formula  space group  system  theory  remark  log₁₀[Φ/(atoms m⁻¹ s⁻¹)] at 100 °C  log₁₀[Φ/(atoms m⁻¹ s⁻¹)] at 400 °C  log₁₀[Φ/(atoms m⁻¹ s⁻¹)] at 800 °C
HfN  Fm3̄m  Fᵢ migration, at 1 bar F₂, assuming a dilute solution and no compound formation  r2SCAN + harmonic transition-state theory  not checked against measurements  -8.5  3.3  8.8
IrAl  Pm3̄m  Pᵢ migration, p(PH₃) = p(H₂) = 1 bar, assuming a dilute solution and no compound formation  r2SCAN+rVV10 + harmonic transition-state theory on rescaled r2SCAN geometries and vibrations  not checked against measurements; the real crystal is probably full of vacancies, unlike this ideal one; the small cell strains the interstitial, raising its energy; the small cell strains the saddle, raising its energy  -77.6  -32.7  -11.7
TiAl  P4/mmm  P migration by the interstitial mechanism, in the fastest direction, along [001], under 1 bar each of PH3 and H2, as if the solution stayed dilute and no compound formed  RPBE + harmonic transition-state theory on rescaled r2SCAN geometries and vibrations  not checked against measurements; run without spin, though r2SCAN would give the crystal moments  -10.3  4.8  12.0
Pd₂Si  P6̄2m  Nᵢ migration, fastest diffusion direction [001], 1 bar N₂, dilute limit assumed, compound formation neglected  r2SCAN + harmonic transition-state theory  not checked against measurements; one saddle of the network is mostly a move of host atoms, with an assumed prefactor  -23.3  -5.1  3.4